BiMnSe3 in P21/m
functional: r2SCAN+rVV10
remark: without LO-TO splitting
ω_max(Γ): 247 cm-1